{"formula": "Fr2CsAu3Bi2", "sg": "R-3m", "xc": "r²SCAN", "crystallographic density Dx [g/cm³]": 8.20, "decomposition energy (negative if stable) [meV atom⁻¹]": 7}
{"formula": "GeC", "sg": "C2/m", "xc": "r2SCAN+rVV10", "net magnetization [μB per atom]": 0.00}
{"formula": "tetragonal Ti2SnRu3O12", "sg": "No. 109", "xc": "r2SCAN+U", "formation energy per atom [eV atom⁻¹]": -2.03}
{"formula": "orthorhombic Cs2HgSn", "sg": "No. 63", "case": "start: HSE06", "xc": "GW (G0W0 from HSE06)", "computed band gap Eg [eV]": 0.96}
{"formula": "rhombohedral MnCo7Al6", "sg": "No. 148", "xc": "r²SCAN", "formation energy per atom [eV atom⁻¹]": -0.47}
{"formula": "MnSnVO6", "sg": "P42nm", "xc": "r2SCAN+U+rVV10", "V/N [A^3/atom]": 10.3}
{"formula": "monoclinic Lu2Fe4GeSiC2", "sg": "No. 8", "xc": "r²SCAN", "net magnetization [μB per atom]": 0.23}
{"formula": "cubic HfFeNi4(210) surface", "sg": "No. 216", "xc": "r²SCAN", "work function Φ [eV]": 4.21}